Calculated properties

Task: estimate the LAK on r²SCAN geometries result for an O atom (neighbours Ga at 1.83 Å (which has 4 O), In at 2.20 Å (5 O), In at 2.26 Å (7 O), In at 2.41 Å (5 O); 3.68 Å from the defect) at an O vacancy holding one H (charge 0; as H on metal; the missing O was bonded to 1 In, 1 Ga and 2 Zn; nearest metals Zn at 1.7 Å, In at 2.1 Å, Ga at 2.3 Å, Zn at 2.4 Å and In at 3.4 Å) in amorphous InGaZnO4 (cooled at 270 K/ps) (remark: a learned potential made the glass; it may ionize in a larger cell; this form is never the stable one in HSE06).
Answer: s-orbital spin population in the atom's PAW sphere 0.007 electrons and p component of the local spin magnetization in the PAW sphere 0.050 electrons

Q: What does ωB97M-V//r²SCAN+rVV10 give for the reaction O-Hf(OiPr)3* + H2O → O-Hf(OH)(OiPr)2* + iPrOH (co-reactant's ligand exchange; following O-H* + Hf(OiPr)4 → O-Hf(OiPr)3* + iPrOH; the grafted Hf is bonded to one O and one OH of the surface) on α-cristobalite SiO2(101) with 4.9 single silanols per nm² (1.63 nm² cell) (remark: not checked against measurements; the reference surface relaxed to a lower form)?
A: The reactant adsorption energy (negative if bound) is -0.87 eV, the reaction energy ΔE, separated reactants → separated products is 0.20 eV, the energy change from separated reactants to products still adsorbed on the surface is -0.73 eV and the desorption energy of the volatile product is 0.92 eV.

Q: What does r²SCAN ΔSCF on r²SCAN+rVV10 geometries give for a surface O atom (bonded to H and 3 La; 0.2 Å below the adsorbate-free surface's top heavy atom) beside the adsorbed product of the step O-H* + MoO2Cl2 → O-MoO2Cl* + HCl on hydroxylated (0001) slab of hexagonal La2O3 (OH coverage: 10.0 nm⁻²) (surface coverage 0.83 nm⁻²) (remark: its lab check passed, but had no case like this; one of several forms of this termination; the surface is metastable, as it has a lower form; the product may have lower forms; a little less sure, as it converged slowly)?
A: The O 1s BE (vs. E_vac of the adsorbate-free surface, one-point calibration to experiment) is 534.34 eV.

Q: What does transition-state theory on ωB97M-V//r²SCAN+rVV10 give for H2O adsorbed on a full inhibitor layer of bis(dimethylamino)dimethylsilane (bound by SiMe2(NMe2)2 + H* → SiC4H12N* + C2H7N; 2.0 per nm²) on β-Si3N4(0001) surface with OH and NH densities of 6.0 and 6.0 nm⁻², respectively (supercell area 1.50 nm², p_gas = 10 Pa) (remark: r2SCAN+rVV10 missed its lab check on layers' densities and losses; the slab has a lower form)?
A: The log10 of the fractional coverage of physisorbed or chemisorbed intact molecules in equilibrium with the gas at 250 °C, not counting reactions is -10.2.

Task: estimate the transition-state theory on r²SCAN+rVV10 result for one Kr atom in amorphous Al2O3 network (at one supercell's bottleneck, with a closest Kr–O contact of 2.57 Å and its centre 1.73 Å from the nearest atom of the empty host) (remark: not checked against measurements; a learned potential made the glass; bonds of the glass change; the gas only turns or shifts at the saddle; one of the path's saddles is unconfirmed, so the barrier may be too low; a lower path may be missing; uncertain by an order of magnitude or more; a real film may be far more permeable).
Answer: log10 P at 25 °C for that cell (dilute-gas permeability P in mol/(m·s·Pa)) -133.3, log10 P at 200 °C for that cell (dilute-gas permeability P in mol/(m·s·Pa)) -89.4 and log10 P at 400 °C for that cell (dilute-gas permeability P in mol/(m·s·Pa)) -67.1

Task: estimate the transition-state theory on rev-vdW-DF2//r²SCAN+rVV10 result for the reaction Mo(PhEt)2 → C16H19Mo* + H* (by C-H scission, on the surface's metal atoms; Mo(PhEt)2 = bis(ethylbenzene)molybdenum) at a full inhibitor layer of bis(dimethylamino)dimethylsilane (bound by SiMe2(NMe2)2 → SiC4H12N* + C2H6N*; 1.1 per nm²) on bare TiN(100) (1.78 nm² cell, gas at 10 Pa) (remark: not checked against measurements; a structure isn't fully relaxed; assumes that the H is carried off; with estimated vibrations).
Answer: log10(r_net / s⁻¹) per site at 150 °C, competing reactions neglected -16.1, log10(r_net / s⁻¹) per site at 250 °C, competing reactions neglected -13.4 and log10(r_net / s⁻¹) per site at 350 °C, competing reactions neglected -11.5

Task: estimate the scalar-relativistic r²SCAN result for a free pair of neutral molybdenum and tellurium atoms (lowest-lying state found, measured from the free-atom dissociation limit) (remark: not checked against measurements).
Answer: pair potential V(r) at r = 0.8 Å 620.8 eV, pair potential V(r) at r = 0.9 Å 392.3 eV, pair potential V(r) at r = 1 Å 257.4 eV, pair potential V(r) at r = 1.1 Å 171.8 eV, pair potential V(r) at r = 1.2 Å 115.3 eV and pair potential V(r) at r = 1.3 Å 77.52 eV

Task: estimate the r²SCAN+rVV10 result for a surface Ta atom (bonded to H and 5 N, and to Si of the adsorbate; 0.6 Å below the adsorbate-free surface's top heavy atom; one of 2 alike) beside reacted Si2H6 (split into 2 × SiH3 (on Ta)) on bare cubic TaN(100), distorted (coverage 0.65 per nm²) (remark: the thin slab distorts; the surface is metastable, as it has a lower form; other products may be lower).
Answer: r(Ta-H) 1.95 Å, shortest Ta–N bond length 2.19 Å, maximum bond distance r_max(Ta–N) 2.36 Å and tantalum–silicon bond distance to the adsorbate 2.91 Å

Task: estimate the rev-vdW-DF2 result for N2O* dissociation to N2* + O* at the (111) surface of nickel (remark: this method missed its lab check).
Answer: ETS − EIS, with the adsorbed reactant as initial state 0.09 eV and ETS relative to the gas-phase reactant -0.52 eV

Q: What does HSE06 (partly with r²SCAN force constants) + T-matrix and Boltzmann transport give for gallium-site molybdenum in 3C-gallium monophosphide (N_defect = 1e20 cm^-3, charge state -1, free-carrier scattering omitted) (remark: the same calculation in r2SCAN missed its lab check on dopants that give free carriers; the defect's scattering is probably a little low; from a small supercell, whose images affect the defect strongly)?
A: The mean phonon relaxation rate due to defect scattering at 0.5 THz is 0.0035 ns⁻¹, the mean phonon relaxation rate due to defect scattering at 1 THz is 0.053 ns⁻¹, the mean phonon relaxation rate due to defect scattering at 1.5 THz is 0.27 ns⁻¹, the mean phonon relaxation rate due to defect scattering at 2 THz is 1.2 ns⁻¹ and the mean phonon relaxation rate due to defect scattering at 3 THz is 25 ns⁻¹.

Q: What does r²SCAN+rVV10 give for a B atom (bonded to 3 Cl, and to O of the surface) of intact adsorbed BCl3 on bare monoclinic HfO2(-111) (coverage 0.76 per nm²)?
A: The shortest B–Cl bond length is 1.80 Å, the maximum bond distance r_max(B–Cl) is 2.02 Å, the adsorbate–surface B–O bond length is 1.37 Å and the perpendicular height above the outermost heavy atom of the adsorbate-free substrate is 1.3 Å.

Q: What does HSE06 on r²SCAN geometries give for an In atom (neighbours O at 2.05, 2.08, 2.11, 2.20 and 2.22 Å; H at 2.18 Å; nearest metal Ga at 3.23 Å; 2.18 Å from the defect) at interstitial H (charge 0; as H on metal; nearest metals In at 2.0 Å, In at 2.2 Å, Ga at 2.3 Å, In at 2.5 Å and In at 3.3 Å) in non-crystalline In–Ga–Zn oxide with [In]:[Ga]:[Zn] = 4:2:3 (remark: a learned potential made the glass; this form is never the stable one in HSE06)?
A: The s-orbital spin population in the atom's PAW sphere is -0.007 electrons, the p component of the local spin magnetization in the PAW sphere is -0.007 electrons and the atomic d spin population ρd within the PAW radius is 0.002 electrons.

Task: estimate the GGA-PBEsol result for Cl substitution for Si at the (011) TB in MnP-type NiSi (solute coverage of one atom per 0.66 nm²) (remark: not checked against measurements).
Answer: ΔE_seg for the lowest-energy segregation site, bulk NiSi substitutional reference (negative = attractive) -0.35 eV

Task: estimate the transition-state theory with Eckart tunneling on PBE0-D3(BJ)//ωB97X-D3(BJ) result for the gas-phase formation of Ti(SiCl3)Br3 and HBr from TiBr4 and SiHCl3 by silylation (remark: not checked against measurements).
Answer: base-10 logarithm of the limiting high-pressure rate constant k∞ in cm³ molecule⁻¹ s⁻¹ at 100 °C -39.4, base-10 logarithm of the limiting high-pressure rate constant k∞ in cm³ molecule⁻¹ s⁻¹ at 200 °C -34.0, base-10 logarithm of the limiting high-pressure rate constant k∞ in cm³ molecule⁻¹ s⁻¹ at 300 °C -30.4 and base-10 logarithm of the limiting high-pressure rate constant k∞ in cm³ molecule⁻¹ s⁻¹ at 400 °C -27.9

Task: estimate the GGA-PBEsol result for the RuAl(110)/Ti(0001) coincidence interface containing interstitial nitrogen (1 solute per 1.26 nm², 10:18 surface unit cell match, twist angle 5.3°, Ti strain -2.2% and -4.2%) (remark: the same calculation in r2SCAN missed its lab check; an idealized interface, with no sites tried inside the Ti; the conductor would break within itself first).
Answer: Δ(2γ_int) per solute atom in the Rice-Wang model, solute on the Ti fracture surface (negative = embrittling) -0.95 eV

Task: estimate the a mean-field microkinetic model on RPBE//rev-vdW-DF2 (worse than guessing on published processes) result for thermal ALD of Ru on the Ru(0001) surface from alternating pulses of Ru3(CO)12 and 1,3-cyclohexadiene (CHD) (doses: 10 Pa for 2 s then 100 Pa for 10 s, with 5 s purges, chd: 1,3-cyclohexadiene) (remark: this model missed its lab check; the model has no sink for the precursor's carbon, so any that stays limits growth; unlimited, CVD-like growth from an endless supply of gas, with solid C favoured).
Answer: net growth per cycle (GPC) of Ru at 100 °C 1200 atoms/nm², net growth per cycle (GPC) of Ru at 200 °C 90000 atoms/nm², net growth per cycle (GPC) of Ru at 300 °C 150000 atoms/nm² and net growth per cycle (GPC) of Ru at 400 °C 140000 atoms/nm²

Task: estimate the scalar-relativistic CCSD(T) result for an isolated pair of neutral He and Cs atoms (lowest electronic state found, relative to the separate atoms) (remark: not checked against measurements).
Answer: pair potential V(r) at r = 1.6 Å 5.164 eV, pair potential V(r) at r = 1.8 Å 2.724 eV, pair potential V(r) at r = 2 Å 1.425 eV, pair potential V(r) at r = 2.2 Å 0.755 eV, pair potential V(r) at r = 2.4 Å 0.418 eV and pair potential V(r) at r = 2.6 Å 0.250 eV

Q: What does rev-vdW-DF2 give for the W_Mo defect 0.7 Å below the Mo(111) surface?
A: The h_W above the clean-surface top atomic plane is -0.73 Å, the displacement Δr of W from its nominal lattice site is 0.00 Å, the d_min(W–Mo) is 2.63 Å, the Bader charge on W is -0.21 e and the maximal displacement magnitude among host atoms is 0.01 Å.

Q: What does r²SCAN+rVV10 on rescaled r²SCAN geometries give for an interstitial hydrogen atom in CuAl2 (copper dialuminide) in I4/mcm (other low-energy H position, CN = 2 (Al), 1.40 Å to the nearest regular Al lattice site) (remark: not checked against measurements)?
A: The ΔE without ZPE vs. the lowest-energy r2SCAN site (H next to 2 Al) is 0.00 eV.

Task: estimate the ωB97M-V/SMD//B3LYP-D4 result for the aqueous cleavage of the Si-O bond of Si(CH2NH2)(OH)2-OSiH3 (a cluster model of a low-k film or a silane's monolayer) by water (helped by H3PO4) (3 additional explicit water molecules, 1 M etchant, associative pathway, not the lowest path found) (remark: this method missed its lab check).
Answer: activation free energy at 25 °C (largest rise from the reactants or any earlier minimum) 55.8 kJ mol⁻¹

Q: What does r²SCAN+rVV10 give for the short-circuited Ni(110)/Pca2_1-Hf0.5Zr0.5O2(001)/Ni(110) heterostructure (8 cation planes thick, ordered alloy, fcc Ni strained to fit the film, abrupt single-domain model, polarization counted from cubic fluorite, at the interface that the polarization points away from) (remark: not checked against measurements)?
A: The out-of-plane separation Δz between the film's outermost cations and the electrode's terminating plane is 2.66 Å, the intralayer buckling of the electrode's 1st layer is 0.20 Å, the Bader charge per unit area of the electrode half nearer the interface is 2.49 e/nm², the mean magnetic moment in the electrode's first plane is 0.86 μB, the average Bader charge per O atom in the film's outermost O layer is -1.22 e and the height of the film's outermost O atom relative to its last cation plane is 1.52 Å.

Q: What does r²SCAN + spin-orbit coupling give for Hf3Cu4Si4 in Immm (structure optimized with r2SCAN, axes chosen so that c > b > a)?
A: The ⟨vF⟩ is 4.65 ×10⁵ m/s.

Task: estimate the HSE result for near-interface oxygen vacancy in a-HfO2/a-InGa3Zn2O8 (d = 5.0 Å from interface 1 into a-InGa3Zn2O8, first shell 2 Ga / 1 Zn) (remark: one site in one model).
Answer: total spin magnetisation in charge state 0 0.00 μB and shortest Ga-Ga distance across the vacancy in charge state 0 2.89 Å

Q: What does PBE0-D3(BJ)/SMD//B3LYP-D4 give for the reaction of HF with GeHF(GeH3)2 in water to give GeHF2(GeH3) and GeH4 (non-ionized species at 1 mol·L⁻¹ in pure water, solvent not modeled explicitly) (remark: checked against only a few measurements; the continuum hydrates HF too weakly)?
A: The ΔrG(25 °C) is -28.5 kJ mol⁻¹.